## amorphous Al2O3 with 7.2 OH per nm², reaction [C5H7O2]* + Mo(NMe2)4 → NMe2* + [C5H7O2]Mo(NMe2)3* (Mo(NMe2)4 = tetrakis(dimethylamido)molybdenum) at a full inhibitor layer of acetylacetone (enol) (bound by Hacac + OH* → C5H7O2* + H2O; 3.6 per nm²), 1.11 nm² cell
optB88-vdW//r²SCAN+rVV10 results
remark: not checked against measurements; from a constrained structure, not a true saddle; one patch of a glass that a learned potential made; the slab has a lower form; the top may be a constrained point on the way into the layer
ΔETS (vs. separated reactants): 1.70 eV

## pristine Ru(0001), reaction Ru(tmm)(CO)3 → Ru(tmm)(CO)2* + CO* (Ru(tmm)(CO)3 = tricarbonyl(trimethylenemethane)ruthenium) at a full inhibitor layer of (tert-butyl)(dimethylamino)dimethylsilane (bound by SiMe2(tBu)(NMe2) → SiC8H20N* + ½ H2; 1.9 per nm²), 1.57 nm² cell
optB88-vdW//r²SCAN+rVV10 results
remark: not checked against measurements; the inhibitors move aside, over an unknown barrier; the top may be a constrained point on the way into the layer
ΔETS (vs. separated reactants): 0.56 eV
ΔETS, inhibited minus uninhibited surface, each at its best site: 3.71 eV

## hydroxylated monoclinic HfO₂(1̄11) surface with 2.3 terminal and 2.3 bridging OH groups per nm², reaction O-[C3H9Si]* + MoO2Cl2 → O-MoO2Cl* + [C3H9Si]Cl at a full inhibitor layer of (dimethylamino)trimethylsilane (bound by SiMe3(NMe2) + H* → SiC3H9* + C2H7N; 3.1 per nm²), 1.31 nm² cell
optB88-vdW//r²SCAN+rVV10 results
remark: not checked against measurements; an unconfirmed saddle
ΔETS (vs. separated reactants): 0.48 eV
activation barrier from the adsorbed state: 0.94 eV

## pristine Pt(111), reaction MoO2Cl2 → MoO2Cl* + Cl* at a full inhibitor layer of pyridine (bound by pyridine → C5H4N* + ½ H2; 4.2 per nm²), 1.67 nm² cell
rev-vdW-DF2//r²SCAN+rVV10 results
remark: not checked against measurements; from a constrained structure, not a true saddle; the inhibitors move aside, over an unknown barrier; the top may be a constrained point on the way into the layer
ΔETS (vs. separated reactants): 0.11 eV
ΔETS, inhibited minus uninhibited surface, each at its best site: 1.20 eV

## pristine Cu(111), reaction AlH3(NMe3) → AlH2(NMe3)* + H* (AlH3(NMe3) = trihydrido(trimethylamine)aluminium) at a full inhibitor layer of butanethiol (bound by BuSH → C4H9S* + ½ H2; 6.1 per nm²), 1.48 nm² cell
optB88-vdW//r²SCAN+rVV10 results
remark: not checked against measurements; a surface atom is drawn up, over an unknown barrier; from a constrained structure, not a true saddle
ΔETS (vs. separated reactants): 2.79 eV
activation barrier from the adsorbed state: 3.19 eV

## bare TiN(100) surface, reaction AlH3(NMe3) → AlH3* + NMe3* (AlH3(NMe3) = trihydrido(trimethylamine)aluminium) at a full inhibitor layer of butanethiol (bound by BuSH → C4H9S* + ½ H2; 5.6 per nm²), 1.78 nm² cell
rev-vdW-DF2//r²SCAN+rVV10 results
remark: not checked against measurements; from a constrained structure, not a true saddle; the inhibitors move aside, over an unknown barrier; the reference layer relaxed to a lower form
ΔETS (vs. separated reactants): 4.58 eV
activation barrier from the adsorbed state: 4.85 eV
ΔETS, inhibited minus uninhibited surface, each at its best site: 5.88 eV

## bare W(110), reaction MoO2(acac)2 → C10H13MoO6* + H* (by C-H scission; MoO2(acac)2 = bis(acetylacetonato)dioxomolybdenum) at a full inhibitor layer of acetic acid (bound by AcOH → C2H3O2* + ½ H2; 7.4 per nm²), less one molecule per cell,, 1.48 nm² cell
r²SCAN+rVV10 results
remark: not checked against measurements
ΔETS (vs. separated reactants): 0.78 eV
activation barrier from the adsorbed state: 1.57 eV
ΔETS, inhibited minus uninhibited surface, each at its best site: 7.09 eV

## a-Si₃N₄ with an areal density of 4.3 per nm² for NH₂ and 4.3 per nm² for NH, reaction N-H* + Ru(EtCp)2 → N-Ru(EtCp)* + EtCpH (Ru(EtCp)2 = bis(ethylcyclopentadienyl)ruthenium) at a full inhibitor layer of phenol (bound by phenol → C6H5O* + H*; 1.7 per nm²), less one molecule per cell,, 1.16 nm² cell
optB88-vdW//r²SCAN+rVV10 results
remark: not checked against measurements; an unconfirmed saddle; its edge-sharing tetrahedra may be unusually reactive; one patch of a glass that a learned potential made; the slab has a lower form
ΔETS (vs. separated reactants): 0.82 eV
activation barrier from the adsorbed state: 2.32 eV
ΔETS, inhibited minus uninhibited surface, each at its best site: -0.47 eV

## amorphous MoO₃ with 4.1 OH/nm² (model of the native oxide on Mo), reaction O-[C4H12NSi]* + MoO2Cl2 → O-MoOCl2(O[C4H12NSi])* at a full inhibitor layer of bis(dimethylamino)dimethylsilane (bound by SiMe2(NMe2)2 + H* → SiC4H12N* + C2H7N; 2.0 per nm²), 1.46 nm² cell
HSE06-D3(BJ)//r²SCAN+rVV10 results
remark: not checked against measurements; one patch of a glass that a learned potential made
ΔETS (vs. separated reactants): 1.10 eV
activation barrier from the adsorbed state: 1.86 eV
ΔE_rxn (separated reactants → adsorbed products): -0.46 eV

## amorphous SiO2 with 4.1 OH per nm², reaction O-H* + Cu(dmap)2 → O-Cu(dmap)* + Hdmap (Cu(dmap)2 = bis(1-dimethylamino-2-propoxo)copper) at a full inhibitor layer of (dimethylamino)trimethylsilane (bound by SiMe3(NMe2) + H* → SiC3H9* + C2H7N; 2.8 per nm²), less one molecule per cell,, 1.45 nm² cell
r²SCAN+rVV10 results
remark: not checked against measurements; an unconfirmed saddle; one patch of a glass that a learned potential made; the slab has a lower form
ΔETS (vs. separated reactants): -0.23 eV
activation barrier from the adsorbed state: 0.88 eV

## bare NiAl(110) surface, reaction MoCl5 → MoCl4* + Cl* at a full inhibitor layer of butanethiol (bound by BuSH → C4H9S* + ½ H2; 6.5 per nm²), less one molecule per cell,, 0.92 nm² cell
r²SCAN+rVV10 results
remark: not checked against measurements; from a constrained structure, not a true saddle; the inhibitors move aside, over an unknown barrier; the reference layer relaxed to a lower form; the top may be a constrained point on the way into the layer
ΔETS (vs. separated reactants): 0.12 eV

## pristine Mo(110), reaction [C6H13S]* + MoCl5 → Cl* + [C6H13S]MoCl4* at a full inhibitor layer of hexanethiol (bound by HexSH → C6H13S* + ½ H2; 5.9 per nm²), less one molecule per cell,, 1.54 nm² cell
rev-vdW-DF2//r²SCAN+rVV10 results
remark: not checked against measurements; the reference layer relaxed to a lower form; the top may be a constrained point on the way into the layer
ΔETS (vs. separated reactants): -0.28 eV

## hydroxylated monoclinic ZrO₂ (1̄11) surface with a bridging OH density of 4.5 nm⁻², reaction O-H* + HfCl4 → O-HfCl3* + HCl at a full inhibitor layer of acetic acid (bound by AcOH + OH* → C2H3O2* + H2O; 4.5 per nm²), less one molecule per cell,, 1.33 nm² cell
r²SCAN+rVV10 results
remark: not checked against measurements
ΔETS (vs. separated reactants): -1.58 eV
activation barrier from the adsorbed state: 0.71 eV
ΔETS, inhibited minus uninhibited surface, each at its best site: 0.78 eV
ΔE_rxn (separated reactants → adsorbed products): -1.67 eV
ΔEr for non-interacting reactants going to non-interacting products: -0.97 eV

## disordered RuO₂ adlayer on Ru(0001) with surface OH coverage of 3.8 per nm² (model of native RuOx on Ru), reaction O-H* + Ru(EtCp)2 → O-Ru(EtCp)* + EtCpH (Ru(EtCp)2 = bis(ethylcyclopentadienyl)ruthenium) at a full inhibitor layer of acetylacetone (enol) (bound by Hacac + OH* → C5H7O2* + H2O; 2.5 per nm²), 1.57 nm² cell
optB88-vdW//r²SCAN+rVV10 results
remark: not checked against measurements; its electronic state is in doubt; one patch of a glass that a learned potential made
ΔETS (vs. separated reactants): 1.93 eV
activation barrier from the adsorbed state: 3.54 eV
ΔETS, inhibited minus uninhibited surface, each at its best site: 1.84 eV
ΔE_rxn (separated reactants → adsorbed products): 1.38 eV
ΔEr for non-interacting reactants going to non-interacting products: 1.02 eV

## OH-covered Cu₂O(100) (5.6 bridging OH per nm²), a model for native Cu oxide, reaction HfCl4 → HfCl4* (between the inhibitors) at a full inhibitor layer of 3-hexyne (bound by hexyne + H* → C6H11*; 2.8 per nm²), 1.43 nm² cell
optB88-vdW//r²SCAN+rVV10 results
remark: not checked against measurements; a lower path may exist; the top may be a constrained point on the way into the layer
ΔETS (vs. separated reactants): -0.10 eV
activation barrier from the adsorbed state: 0.97 eV

## hydroxylated rutile SnO₂(110) with terminal and bridging OH at 4.7 and 4.7 per nm² respectively, reaction O-[C3H9Si]* + Hf(NMe2)4 → O-Hf(NMe2)3* + [C3H9Si]NMe2 (Hf(NMe2)4 = tetrakis(dimethylamido)hafnium) at a full inhibitor layer of (dimethylamino)trimethylsilane (bound by SiMe3(NMe2) + H* → SiC3H9* + C2H7N; 2.3 per nm²), less one molecule per cell,, 1.29 nm² cell
rev-vdW-DF2//r²SCAN+rVV10 results
remark: not checked against measurements; from a constrained structure, not a true saddle; other bonds change too; sensitive to the slab's thickness
ΔETS (vs. separated reactants): 2.02 eV
activation barrier from the adsorbed state: 3.02 eV